DFT results

With r2SCAN, we obtain for trigonal MoZr4HfN6 [P3m1] a resistivity at 300 K of 133.8 μΩ cm.